DFT results

Y₃Ge₅–BeTe(001) interface | r2SCAN | interfacial energy: -0.760 J/m2
CoSi₂–BeTe(001) interface | r2SCAN | interfacial energy: 1.61 J/m2
TiN–CdSe(101̄0) interface | r2SCAN | interfacial energy: 1.40 J/m2
WC–InGaAs₂(001) interface | r2SCAN | interfacial energy: 2.66 J/m2
Sc₃Si₅–Si(111) interface | r2SCAN | interfacial energy: 0.625 J/m2
Ni–CdSe(0001̄) interface | r2SCAN | interfacial energy: 1.15 J/m2
BaSi–Si(111) interface | r2SCAN | interfacial energy: 0.516 J/m2
Al–CdSe(101̄0) interface | r2SCAN | interfacial energy: 0.564 J/m2
NbB₂–ZnS(001) interface | r2SCAN | interfacial energy: 0.384 J/m2
In–InP(100) interface | r2SCAN | interfacial energy: 0.388 J/m2
Hf3Si2 on BP(001) | r2SCAN | interfacial energy: 0.771 J/m2
LaSi2 on GaP(001) | r2SCAN | interfacial energy: 0.153 J/m2